Simulation summary

* α-cristobalite SiO2(101) slab with 4.9 single Si–OH groups per square nanometer of surface, reaction O-AlCl2* + OH → O-AlCl(OH)* + Cl (ligand's substitution by a radical; following O-H* + AlCl3 → O-AlCl2* + HCl; the grafted Al is bonded to one O and one OH of the surface), 1.63 nm² cell: RPBE//r²SCAN+rVV10 (remark: not checked against measurements) ΔETS (vs. separated reactants) -0.61 eV, activation barrier for the reverse reaction, starting from the adsorbed products 0.17 eV
* Ru(0001) (clean surface), reaction HfCp(NMe2)3 → C11H22HfN3* + H* (by C-H scission; HfCp(NMe2)3 = (cyclopentadienyl)tris(dimethylamido)hafnium) at a full inhibitor layer of HCOOH (bound by HCOOH → CHO2* + ½ H2; 7.6 per nm²), 1.57 nm² cell: optB88-vdW//r²SCAN+rVV10 (remark: not checked against measurements; an unconfirmed saddle; the inhibitors move aside, over an unknown barrier) saddle-point energy relative to the isolated reactants 0.05 eV, ETS − EIS, with the adsorbed state as initial state (IS) 1.27 eV, shift of the transition-state energy by the inhibitor, inhibited less uninhibited surface, each at its best site 2.22 eV
* amorphous Si3N4 with 4.3 NH2 and 4.3 NH per nm², reaction [C5HF6O2]* + Mo(CO)6 → [C5HF6O2]Mo(CO)5* + CO at a full inhibitor layer of hexafluoroacetylacetone (enol) (bound by Hhfac + NH2* → C5HO2F6* + NH3; 1.7 per nm²), less one molecule per cell,, 1.16 nm² cell: HSE06-D3(BJ)//r²SCAN+rVV10 (remark: not checked against measurements; its edge-sharing tetrahedra may be unusually reactive; one patch of a glass that a learned potential made; the slab has a lower form) saddle-point energy relative to the isolated reactants 0.77 eV, ETS − EIS, with the adsorbed state as initial state (IS) 1.50 eV, reaction energy to the adsorbed products, relative to the separated reactants 0.29 eV, overall reaction energy, separated reactants to separated products 0.53 eV
* bare Mo(110), reaction Ru(tmm)(CO)3 → Ru(tmm)(CO)2* + CO* (Ru(tmm)(CO)3 = tricarbonyl(trimethylenemethane)ruthenium) at a full inhibitor layer of bis(dimethylamino)dimethylsilane (bound by SiMe2(NMe2)2 → SiC6H17N2* + ½ H2; 2.0 per nm²), less one molecule per cell,, 1.54 nm² cell: rev-vdW-DF2//r²SCAN+rVV10 (remark: not checked against measurements; an unconfirmed saddle; the inhibitors move aside, over an unknown barrier) saddle-point energy relative to the isolated reactants -4.46 eV, ETS − EIS, with the adsorbed state as initial state (IS) 0.37 eV, shift of the transition-state energy by the inhibitor, inhibited less uninhibited surface, each at its best site 0.29 eV
* amorphous Al2O3 surface bearing 7.2 OH groups per nm², reaction O-H* + AlMe2(OiPr) → O-AlMe2* + iPrOH (AlMe2(OiPr) = isopropoxodimethylaluminium) at a full inhibitor layer of acetylacetone (enol) (bound by Hacac + OH* → C5H7O2* + H2O; 3.6 per nm²), 1.11 nm² cell: ωB97M-V//r²SCAN+rVV10 (remark: not checked against measurements; one patch of a glass that a learned potential made; the slab has a lower form) saddle-point energy relative to the isolated reactants 0.55 eV, ETS − EIS, with the adsorbed state as initial state (IS) 2.22 eV, shift of the transition-state energy by the inhibitor, inhibited less uninhibited surface, each at its best site 2.88 eV, reaction energy to the adsorbed products, relative to the separated reactants -0.59 eV, overall reaction energy, separated reactants to separated products -0.93 eV
* bare TiN(100) surface, reaction [C4H4N]* + Ru(EtCp)2 → EtCp* + [C4H4N]Ru(EtCp)* (Ru(EtCp)2 = bis(ethylcyclopentadienyl)ruthenium) at a full inhibitor layer of pyrrole (bound by pyrrole → C4H4N* + ½ H2; 3.9 per nm²), 1.78 nm² cell: r²SCAN+rVV10 (remark: not checked against measurements; from a constrained structure, not a true saddle; the constraint may raise the top) saddle-point energy relative to the isolated reactants 2.05 eV, ETS − EIS, with the adsorbed state as initial state (IS) 2.55 eV
* amorphous HfO2 surface bearing 6.7 OH groups per nm², reaction O-H* + HfCp(NMe2)3 → O-Hf(C5H5)(NMe2)2* + HNMe2 (HfCp(NMe2)3 = (cyclopentadienyl)tris(dimethylamido)hafnium) at a full inhibitor layer of butyltrihydroxysilane (bound by Si(nBu)(OH)3 + OH* → SiC4H11O3* + H2O; 4.2 per nm²), 1.19 nm² cell: HSE06-D3(BJ)//r²SCAN+rVV10 (remark: not checked against measurements; from a constrained structure, not a true saddle; one patch of a glass that a learned potential made; the reference layer relaxed to a lower form) saddle-point energy relative to the isolated reactants 6.41 eV, ETS − EIS, with the adsorbed state as initial state (IS) 7.17 eV, shift of the transition-state energy by the inhibitor, inhibited less uninhibited surface, each at its best site 8.16 eV
* glassy Si2N2O, reaction Si-O + HBr → Si-Br + H-O of one molecule with one Si-O bond, at one 1.64 Å bond picked as typical, with the attacked Si bonded to 1 O and 3 N, and the leaving O to 2 Si at an angle of 126° to the bond: r²SCAN on r²SCAN+rVV10 geometries (remark: barely checked against measurements; a learned potential made the glass; probably about 0.2 eV too low, to judge by coupled cluster on molecules; the highest of 2 saddles) ETS (vs. free gas + empty glass) 3.62 eV, activation energy relative to the molecule's lowest-energy state next to the bond 2.94 eV
* amorphous TiO2 surface bearing 4.1 OH groups per nm², reaction O-H* + Hf(NMe2)4 → O-Hf(NMe2)3* + HNMe2 (Hf(NMe2)4 = tetrakis(dimethylamido)hafnium) at a full inhibitor layer of butanethiol (bound by BuSH + OH* → C4H9S* + H2O; 2.7 per nm²), less one molecule per cell,, 1.46 nm² cell: rev-vdW-DF2//r²SCAN+rVV10 (remark: not checked against measurements; from a constrained structure, not a true saddle; one patch of a glass that a learned potential made; the true top may be higher) saddle-point energy relative to the isolated reactants -1.34 eV, ETS − EIS, with the adsorbed state as initial state (IS) 0.32 eV, shift of the transition-state energy by the inhibitor, inhibited less uninhibited surface, each at its best site 0.43 eV
* bare W(110), reaction HfCp2Cl2 → C10H9Cl2Hf* + H* (by C-H scission; HfCp2Cl2 = dichlorobis(cyclopentadienyl)hafnium) at a full inhibitor layer of bis(dimethylamino)dimethylsilane (bound by SiMe2(NMe2)2 → SiC4H12N* + C2H6N*; 1.3 per nm²), 1.48 nm² cell: rev-vdW-DF2//r²SCAN+rVV10 (remark: not checked against measurements; the inhibitors move aside, over an unknown barrier) saddle-point energy relative to the isolated reactants 1.17 eV, ETS − EIS, with the adsorbed state as initial state (IS) 1.50 eV, shift of the transition-state energy by the inhibitor, inhibited less uninhibited surface, each at its best site 3.04 eV, reaction energy to the adsorbed products, relative to the separated reactants 0.19 eV
* amorphous silicon oxycarbide with 9% C and no H (modelled as Si42C10O64), reaction Si-C + H2 → Si-H + H-C of one molecule with one Si-C bond, at one 1.92 Å bond picked as typical, with the attacked Si bonded to 2 O and 2 C, and the leaving C to 4 Si at angles of 100°, 110° and 113° to the bond: PBE0-D3(BJ) on r²SCAN+rVV10 geometries (remark: barely checked against measurements; the glass is a bond-switching model; other bonds change too; probably about 0.2 eV too low, to judge by coupled cluster on molecules) ETS (vs. free gas + empty glass) 2.98 eV, activation energy relative to the molecule's lowest-energy state next to the bond 1.66 eV
* amorphous Ta2O5 surface bearing 4.7 OH groups per nm², reaction O-H* + HfCl4 → O-HfCl3* + HCl at a full inhibitor layer of (dimethylamino)trimethylsilane (bound by SiMe3(NMe2) + H* → SiC3H9* + C2H7N; 3.9 per nm²), 1.27 nm² cell: rev-vdW-DF2//r²SCAN+rVV10 (remark: not checked against measurements; a higher saddle may lie on the way; an unconfirmed saddle; one patch of a glass that a learned potential made; the slab has a lower form) saddle-point energy relative to the isolated reactants 2.74 eV, ETS − EIS, with the adsorbed state as initial state (IS) 3.14 eV, shift of the transition-state energy by the inhibitor, inhibited less uninhibited surface, each at its best site 3.87 eV
* amorphous SiCN:H dielectric whose H atomic fraction is 21% (represented by Si46N32C26H28), reaction Si-C + HF → Si-F + H-C of one molecule with one Si-C bond, mean over 3 typical bonds: PBE0-D3(BJ) on r²SCAN+rVV10 geometries (remark: barely checked against measurements; the glass is a bond-switching model; this glass's gap and easiest reactions may be those of defects; probably about 0.2 eV too low, to judge by coupled cluster on molecules; many such bonds gave no path) ETS (vs. free gas + empty glass) 1.13 eV, activation energy relative to the molecule's lowest-energy state next to the bond 1.23 eV